Computed values

HSE06 predicts that cubic RhCd₆O₈ (space group Fm3̄m) has a maximum absolute local magnetic moment on Rh (atomic-sphere integration) of 0.64 μB.